Task: estimate the PBE0-D3(BJ)/SMD//B3LYP-D4 result for Si-O bond breaking by HF(aq) plus H3O⁺(aq) in SiO2 modeled as a Si(OSiH3)2Cl-OSiH3 cluster (3 further explicit waters, etchant at 1 mol/L, its parts already together, associative path) (remark: this method missed its lab check).
Answer: effective activation Gibbs energy at 25 °C (maximum rise above the lowest preceding minimum, reactants included) 76.9 kJ mol⁻¹ and lg(k/s⁻¹) per bond from Eyring theory at 25 °C and c(preassociated etchant) = 1 mol/L -0.7

Q: What does LAK on r2SCAN geometries give for a Ga atom (bonded to 4 O; 3.71 Å from the defect) at an O vacancy (charge +2; the missing O was bonded to 1 In, 1 Ga and 1 Zn; nearest metals Ga at 2.1 Å, Zn at 2.1 Å, In at 2.5 Å, Ga at 3.0 Å and Zn at 3.4 Å) in amorphous InGaZnO4 (remark: such values missed their lab check; a learned potential made the glass)?
A: The ⁷¹Ga quadrupolar coupling constant C_Q is 17.5 MHz.

Task: estimate the HSE06 ΔSCF on r2SCAN+rVV10 geometries result for a surface Zr atom (bonded to 6 O, and to O of the adsorbate; 1.6 Å below the adsorbate-free surface's top heavy atom) beside reacted tBuCOOH (split into C5H9O2 (on Zr) and H (on O)) on hydroxylated m-ZrO2(-111) at a bridging OH coverage of 4.5 nm⁻² (coverage 0.75 per nm²) (remark: its lab check passed, but had no case like this; other products may be lower; less sure for a transition metal in a compound).
Answer: Zr 3d5/2 chemical shift referenced to the substrate's own Zr 3d5/2 line -0.02 eV

Q: What does r2SCAN give for an O atom (bonded to 3 Ga; 2.67 Å from the defect) at an O vacancy holding one H (charge -1; as H on metal; the missing O was bonded to 2 Ga and 2 Zn; nearest metals Ga at 1.1 Å, Ga at 1.7 Å, Zn at 2.5 Å, Ga at 3.2 Å and Zn at 3.4 Å) in Ga-Zn-O in the amorphous phase (Ga:Zn at. ratio 2:1) (remark: not checked against measurements; a learned potential made the glass; metals trap two of the electrons, and in HSE06 such forms are almost never as stable as charge +1; includes a lasting rearrangement of the glass; without the cell's charged background, about 0.2 eV higher per unit of positive charge; with the core hole its sign may differ)?
A: The initial-state ΔBE(O 1s) vs. the O mean in the defect-free film is 0.46 eV and the O 1s binding energy shift in the initial-state approximation, relative to the same atom without the defect is 0.02 eV.

Q: What does transition-state theory on HSE06-D3(BJ)//r2SCAN+rVV10 give for the reaction Si-H* + PH3 → Si-PH2* + H2 on Si(110) slab with one H adsorbed on each Si atom of the top layer (1.25 nm² cell, gas at 10 Pa) (remark: r2SCAN+rVV10 missed its lab check on sticking probabilities; with estimated vibrations)?
A: The common logarithm of the net per-site reaction rate in s⁻¹ at 150 °C, competition from other reactions ignored is -21.1, the common logarithm of the net per-site reaction rate in s⁻¹ at 250 °C, competition from other reactions ignored is -16.7, the common logarithm of the net per-site reaction rate in s⁻¹ at 350 °C, competition from other reactions ignored is -13.7 and the common logarithm of the net per-site reaction rate in s⁻¹ at 450 °C, competition from other reactions ignored is -11.5.

Task: estimate the PBEsol result for C on S's site next to Ti on Mo's site in 2H-MoS2 (P63/mmc) (2H polytype, at the measured lattice, charge -1, Cs symmetry).
Answer: average distance between the defect C atom and 2 neighboring Mo atoms 2.011 Å

Task: estimate the B2GP-PLYP-D3(BJ)//ωB97X-D3(BJ) result for MoF3⁺ formation from gas-phase MoOF3 (e⁻ + MoOF3 → MoF3⁺ + O + 2e⁻) (remark: not checked against measurements).
Answer: minimum energy thermochemically required for the reaction at 0 K 15.68 eV

Task: estimate the LC-ωPBE-D3(BJ)/SMD//B3LYP-D4 result for aqueous-phase HF attack cleaving the Nb–N linkage of the NbO(OH)2-NHNbO(OH)2 cluster representing an oxidized niobium nitride surface (3 further explicit waters, etchant at 1 mol/L, a path on which the metal first binds the new group) (remark: this method missed its lab check; the metal has fewer neighbors than in many solids, so may react far more easily than its film; the metal may hold too few waters; ωB97M-V's barriers on metals are below measured ones; forms with a further bridge, which can be much lower, were left out).
Answer: effective activation Gibbs energy at 25 °C (maximum rise above the lowest preceding minimum, reactants included) 43.6 kJ mol⁻¹ and log₁₀(k_TST/s⁻¹) per bond (25 °C, [etchant] = 1 M) 5.2

Task: estimate the RPBE result for a single Ru adatom on Co(0001) with Zn in a quarter of its top layer (remark: the added element's arrangement is assumed).
Answer: closest Co separation at the diffusion saddle point (lowest-barrier hop) 2.24 Å, elevation above the unadsorbed surface's outermost atom at the activated state of the easiest hop 1.48 Å, q_Bader at the saddle point of the easiest hop -0.13 e and absolute value of the Hirshfeld-projected spin moment on the adatom, easiest-hop TS 2.07 Bohr magnetons

Task: estimate the rev-vdW-DF2 result for an adlayer of atomic C on Rh(211) (1.07 nm² cell) (remark: a forced packing, past saturation).
Answer: WF at 16.9 per nm² 6.25 eV and q_Bader per adsorbate (average, 16.9 nm⁻²) -0.19 e

Task: estimate the r2SCAN+rVV10 result for lanthanum-doped wurtzite GaN (41.7% of cation sites) (stress-free, one quasi-random Ga28La20N48 cell, single domain) (remark: not checked against measurements).
Answer: 33 component of the piezoelectric stress tensor e 1.25 C/m2, 31 component of the piezoelectric stress tensor e -0.77 C/m2, 15 component of the piezoelectric stress tensor e -0.78 C/m2 and piezoelectric modulus e31,f of a laterally clamped film -1.42 C/m2

Task: estimate the PBE0-D3(BJ)//ωB97X-D3(BJ) result for the splitting of a free TiF(NH2) molecule into neutral Ti(NH2) and F fragments (remark: not checked against measurements).
Answer: BDE(0 K) 6.33 eV

Q: What does RPA@PBEsol//r2SCAN+rVV10 give for the reaction 1/2 F2(g) → F(surface) on initially bare Si0.5Ge0.5(100), with buckled dimers (p(2×2)), after adsorbing 6.5 F per nm² (1.23 nm² cell) (remark: r2SCAN+rVV10 missed its lab check on metals; a rebuilt layer, which a real surface needn't reach; one random arrangement of the alloy)?
A: The mean differential reaction energy over the range from zero to this coverage is -4.29 eV.

Task: estimate the r2SCAN result for monoclinic HfO2 (P2_1/c) (baddeleyite structure, axes a < b < c, β = 100°, in tension along [001], other stresses relaxed).
Answer: initial modulus of elasticity 203 GPa

Task: estimate the r2SCAN-D4//ωB97X-D3(BJ) result for the product complex of the gas-phase silylation Pt(acac)2 + SiH4 → Pt(SiH3)(acac) + Hacac (singlet; Hacac: acetylacetone (enol), acac: acetylacetonate) (remark: not checked against measurements).
Answer: H(298 K) − ΣH(free reactants, 298 K) -18.5 kJ mol⁻¹

Q: What does PBE0-D3(BJ)//ωB97X-D3(BJ) give for the reaction NO(g) + e⁻ → N⁺(g) + O⁻(g) + e⁻ (remark: not checked against measurements)?
A: The minimum energy thermochemically required for the reaction at 0 K is 19.84 eV.